SiH3(NiPr2)/α-quartz SiO2(0001), geminal silanol density 9.7 nm⁻² (non-dissociative adsorption, θ = 0.70 nm⁻²) was studied in r²SCAN+rVV10, where its shortest H-bond distance r(H···N), surface O-H donor equals 1.65 Å, its maximum change in Si–N bond length upon adsorption equals 0.041 Å and its maximum change in C–N bond length upon adsorption equals 0.027 Å.